Computed values

| crystal | space group | system | functional | average volume per atom [Å³/atom] |
|---|---|---|---|---|
| RhNiAl2 | #123 | external pressure of 1.5 GPa | PBE | 12.7 |